r2SCAN+rVV10 with HSE06 band edges gives BaWO4(001) with an AgCl(100) overlayer a valence offset (film less substrate) of 2.03 eV and a conduction offset (film less substrate) of -1.83 eV.
r2SCAN+rVV10 with HSE06 band edges predicts that Ag2SiS3(10-1) with a SnS2(0001) overlayer has a valence offset (film less substrate) of -1.02 eV and a conduction offset (film less substrate) of -1.24 eV.
r2SCAN+rVV10 with HSE06 band edges gives Fm-3m Rb2SnCl6(100) on Fm-3m Rb2TeCl6(100), fit 3 a valence offset (film less substrate) of -1.23 eV and a conduction offset (film less substrate) of -0.526 eV.
r2SCAN+rVV10 with HSE06 band edges predicts that P3221 SiO2(10-10) on C2/c Ta2O5(100) has a valence offset (film less substrate) of -1.26 eV and a conduction offset (film less substrate) of 1.92 eV. Experimentally, the interface of SiO2 with Ta2O5 has a conduction band offset of 3.1 eV (in size, film).
r2SCAN+rVV10 with HSE06 band edges predicts that Ca2Al2O5(010) with a BeSe(110) overlayer has a valence offset (film less substrate) of 2.19 eV and a conduction offset (film less substrate) of 0.236 eV.
r2SCAN+rVV10 with HSE06 band edges predicts that hexagonal MoTe2(0001) with a PbSb2O6(11-20) overlayer has a valence offset (film less substrate) of -1.91 eV and a conduction offset (film less substrate) of 0.101 eV.
r2SCAN+rVV10 with HSE06 band edges gives MgO(100) with a Zn2SnO4(010) [spinel (110)] overlayer a valence offset (film less substrate) of 0.686 eV and a conduction offset (film less substrate) of -3.19 eV.
r2SCAN+rVV10 with HSE06 band edges gives AgAlTe2(101) with a cubic ZnS(110) overlayer a valence offset (film less substrate) of -1.14 eV and a conduction offset (film less substrate) of 0.300 eV.
r2SCAN+rVV10 with HSE06 band edges gives ScAlN2(110) [wurtzite (10-10)] with a SnO2(110) overlayer, lattice match 2 a valence offset (film less substrate) of -2.22 eV and a conduction offset (film less substrate) of -3.58 eV.
r2SCAN+rVV10 with HSE06 band edges gives Te2SO7(110) with a MgF2(101) overlayer, lattice match 2 a valence offset (film less substrate) of -2.37 eV and a conduction offset (film less substrate) of 2.44 eV.
r2SCAN+rVV10 with HSE06 band edges gives CaPtO3(010) with a Sr2NBr(10-14) overlayer a valence offset (film less substrate) of -0.757 eV and a conduction offset (film less substrate) of -0.987 eV.
r2SCAN+rVV10 with HSE06 band edges gives Y2Ti2O7(100) with a SrO(100) overlayer a valence offset (film less substrate) of 1.03 eV and a conduction offset (film less substrate) of 1.31 eV.
r2SCAN+rVV10 with HSE06 band edges gives orthorhombic BaTiO3(100) with an AgLaOS(001) overlayer a valence offset (film less substrate) of 1.48 eV and a conduction offset (film less substrate) of 0.358 eV.
r2SCAN+rVV10 with HSE06 band edges gives AlGaN2(010) [wurtzite (10-10)] with a ZnO(10-10) overlayer a valence offset (film less substrate) of -0.410 eV and a conduction offset (film less substrate) of -2.28 eV.
r2SCAN+rVV10 with HSE06 band edges predicts that Pnma CaZrO3(010) on Pm-3m SrTiO3(100) has a valence offset (film less substrate) of -0.464 eV and a conduction offset (film less substrate) of 1.83 eV.
r2SCAN+rVV10 with HSE06 band edges predicts that Ge(110) with a SrSnO3(001) overlayer, lattice match 2 has a valence offset (film less substrate) of -3.56 eV and a conduction offset (film less substrate) of -0.659 eV.
r2SCAN+rVV10 with HSE06 band edges predicts that Ta2O5(110) with a CaF2(111) overlayer has a valence offset (film less substrate) of -2.95 eV and a conduction offset (film less substrate) of 1.85 eV.
r2SCAN+rVV10 with HSE06 band edges gives Pnma CaH2(011) on R-3m LaCuO2(01-12) a valence offset (film less substrate) of 0.227 eV and a conduction offset (film less substrate) of 0.540 eV.
r2SCAN+rVV10 with HSE06 band edges gives Mg3Sb2(0001) with a CaI2(0001) overlayer a valence offset (film less substrate) of -3.99 eV and a conduction offset (film less substrate) of -0.226 eV.
r2SCAN+rVV10 with HSE06 band edges predicts that Mg2NF(001) with a SrS(100) overlayer has a valence offset (film less substrate) of -0.266 eV and a conduction offset (film less substrate) of -0.522 eV.
r2SCAN+rVV10 with HSE06 band edges gives cubic CuI(100) with a CaSe(100) overlayer a valence offset (film less substrate) of -0.612 eV and a conduction offset (film less substrate) of -0.322 eV.
r2SCAN+rVV10 with HSE06 band edges predicts that cubic C(100) with a KTaO3(100) overlayer has a valence offset (film less substrate) of -1.52 eV and a conduction offset (film less substrate) of -3.40 eV.
r2SCAN+rVV10 with HSE06 band edges gives Ba2TiO4(10-1) with a La2Zr2O7(110) overlayer a valence offset (film less substrate) of 0.219 eV and a conduction offset (film less substrate) of 0.000943 eV.
r2SCAN+rVV10 with HSE06 band edges gives tetragonal ZrO2(001) with a MgO(100) overlayer a valence offset (film less substrate) of 2.06 eV and a conduction offset (film less substrate) of 3.06 eV.
r2SCAN+rVV10 with HSE06 band edges predicts that Fm-3m MgS(100) on I4/mmm SrO2(001) has a valence offset (film less substrate) of 1.22 eV and a conduction offset (film less substrate) of 0.353 eV.
r2SCAN+rVV10 with HSE06 band edges predicts that Fm-3m RbI(110) on R-3m RbHoSe2(10-14) (remark: 4f levels left out) has a valence offset (film less substrate) of -1.22 eV and a conduction offset (film less substrate) of 0.819 eV.
r2SCAN+rVV10 with HSE06 band edges predicts that Si2CN4(100) with a PbTe(100) overlayer has a valence offset (film less substrate) of 2.52 eV and a conduction offset (film less substrate) of -2.87 eV.
r2SCAN+rVV10 with HSE06 band edges gives InSe(0001) [P6_3/mmc] with a Ba4Ta2O9(0001) overlayer a valence offset (film less substrate) of 0.686 eV and a conduction offset (film less substrate) of 5.16 eV.
r2SCAN+rVV10 with HSE06 band edges predicts that Si2N2O(110) with a BiI3(01-12) overlayer has a valence offset (film less substrate) of 0.709 eV and a conduction offset (film less substrate) of -3.94 eV.
r2SCAN+rVV10 with HSE06 band edges predicts that Li2O(111) with a CaO(100) overlayer has a valence offset (film less substrate) of 0.338 eV and a conduction offset (film less substrate) of -1.02 eV.
r2SCAN+rVV10 with HSE06 band edges gives Cs2PtCl6(100) with a NaF(100) overlayer a valence offset (film less substrate) of -2.24 eV and a conduction offset (film less substrate) of 3.44 eV.
r2SCAN+rVV10 with HSE06 band edges gives Fm-3m KBr(100) on Ibam Na3AgO2(001) a valence offset (film less substrate) of -3.07 eV and a conduction offset (film less substrate) of 0.156 eV.